orthorhombic LaY₂Mn₄Sn₄ (space group Immm, no. 71); HSE06 (remark: doubtful: it includes the strain energy of another functional's geometry); energy of mixing ΔE_mix (reference states: La₃Mn₄Sn₄ and Y₃Mn₄Sn₄, both in space group Immm): -14.67 meV atom⁻¹